Computed values

AgMg2Ca3 [C2/m], neutral V_{Mg} (next to 2 Ag, 8 Ca and 4 Mg), 36-atom cell, from the pure elements; r2SCAN+SOC (remark: doubtful: it includes the strain energy of another functional's geometry); defect formation enthalpy ΔHf 0.68 eV
CuRuMo2(110) surface [P4mm], 9.0 Å film; SOGGA (remark: doubtful: it includes the strain energy of another functional's geometry); surface energy γ 2.38 J/m^2
Sc2SeS(11-20) surface [R3m], 7.3 Å film; hybrid DFT (HSE06) (remark: doubtful: it includes the strain energy of another functional's geometry); surface energy γ 1.13 J/m^2
Ti5C4O [R-3m], neutral V_{C} (site 2 of 2), 40-atom cell; DFT (r2SCAN); mean outward NN displacement Δr around the defect 0.089 Å; displacement d_max of the most displaced host atom 0.098 Å
Zn2ZrSc(110) surface [Fm-3m], 7.0 Å film; r2SCAN+SOC; density of electronic states g(E) within roughly 0.2 eV on either side of the Fermi level 0.947 states/eV per atom
tungstenite (WS2) [P63/mmc], Ir_{W}, 1 in 8; r2SCAN+D3(BJ); substitution energy E_sub 4.12 eV
HfPd2Au [P4/mmm], (110) surface, 9.7 Å film; DFT (PBEsol); density of electronic states g(E) within roughly 0.2 eV on either side of the Fermi level 0.434 states/eV per atom
In4CuY5 [P4/mmm]; vdW-DF2 (remark: doubtful: it includes the strain energy of another functional's geometry); formation energy per atom -0.35 eV per atom
SiTe2 [P21/c], isolated sheet, 2 layers; r2SCAN+rVV10; energy of cleavage 0.27 J/m^2
LaYRhCu [F-43m], (110) surface, 9.9 Å film; r2SCAN+SOC; vacuum work function 2.75 eV
MgCa2O3(001) surface [Immm], 4.9 Å film; r2SCAN+D4; electron affinity χ 1.34 eV
Zn3Cd2Mg3O8 [P3m1], neutral V_{Zn} (site 2 of 3), 48-atom cell; DFT (r2SCAN) (remark: doubtful: the moment doesn't fit the electron count, so bands are partly filled on this k-mesh); computed maximum gap around the Fermi energy 0.899 eV; computed energy gap between occupied and unoccupied states 0.000 eV
Zr3Se(110) surface [I-4], 7.8 Å film; hybrid DFT (HSE06); computed E_gap 0.00 eV
GaRhVTi(110) surface [F-43m], 10.8 Å film; hybrid DFT (HSE06); computed E_gap 0.00 eV
Cd2Cs2SPo2 [C2/m]; PET-MAD-S 1.6 (machine-learned potential); incompressibility 17 GPa
Bi2BaO6 [Fddd], Mo_{Bi}, 1 in 8; WC (remark: doubtful: it includes the strain energy of another functional's geometry); substitution energy E_sub -4.27 eV